Simulation summary

hybrid DFT (HSE06) predicts that GeSb$_6$S$_{10}$ (R$\bar{3}$m, #166) (+3% equibiaxial strain in (0001)) has a calculated band gap of 0.6 eV. HISS gives Na2MnS2 (Ibam) (remark: not the ground state) a calculated band gap of 3.1 eV. DFT (r2SCAN) predicts that C4H10Cl2N10Zn (C2/c) (at 4 GPa) has a calculated band gap of 4.7 eV. HSE03 predicts that Fe$_2$Mn (C2/m, #12) has a calculated band gap of 0.0 eV. N12 gives Co3FeNi2 (P3m1) a calculated band gap of 0.0 eV. PBEsol+DMFT gives Ni$_{10}$HgAu (C2/m, #12) ([010], [100] shear strain component = +6.75%) a calculated band gap of 0.0 eV. DD-PBE0 gives LiCoC$_4$O$_4$ (I$\bar{4}$m2, #119) a calculated band gap of 5.6 eV. rev-vdW-DF2 predicts that Bi$_8$Se$_3$ (R$\bar{3}$m, #166) has a calculated band gap of 0.0 eV. HISS gives C$_{10}$H$_8$N$_6$ (P2$_1$, #4) a calculated band gap of 5.2 eV. TM gives MgFeSn (P4/nmm, #129) (ferromagnetic alignment) a calculated band gap of 0.0 eV. DFT-PBEsol predicts that CoRh$_2$Se$_2$O$_2$ (Imma, #74) has a calculated band gap of 0.0 eV. hybrid DFT (HSE06) gives Ir$_2$SbAsS$_2$ (P2$_1$, #4) a calculated band gap of 2.1 eV. OFR2 gives CO2-III (Cmce) (at 4 GPa) a calculated band gap of 6.7 eV. Measurements on unstrained Au2Pb (Fd-3m) find a band gap of 0 eV (a metal, no gap). hybrid DFT (HSE06) gives C15 Au$_2$Pb (-1% equibiaxial strain in (001)) a calculated band gap of 0.0 eV. DFT (r2SCAN) predicts that ZrTiPd2 (P4/mmm) (-1.5% biaxial strain in the (001) plane, other dimensions held) has a calculated band gap of 0.0 eV. GW (G0W0@LDA) gives AlSH (P1, #1) a calculated band gap of 3.2 eV. DD-r2SCANH predicts that Ge$_2$TiSiO$_8$ (Pmmm, #47) has a calculated band gap of 3.6 eV. MGGAC gives NiAgB2F8 (P-3m1) a calculated band gap of 0.0 eV. TASK gives IrCoAl$_2$ (P4/mmm, #123) a calculated band gap of 0.0 eV. DFT (LDA) gives H8TiAs2F6 (P-3m1) a calculated band gap of 4.9 eV. r2SCANh predicts that SrNb$_6$O$_{16}$ (Amm2, #38) has a calculated band gap of 3.0 eV. hybrid DFT (HSE06) predicts that CdSnHg$_4$Zn$_2$Te$_8$ (Cm, #8) has a calculated band gap of 0.6 eV. hybrid DFT (HSE06) gives SrGaSiH (P3m1, #156) (+2.4% equibiaxial strain in (10$\bar{1}$0)) a calculated band gap of 0.9 eV. WC predicts that ZrV2N (Cmmm) has a calculated band gap of 0.0 eV.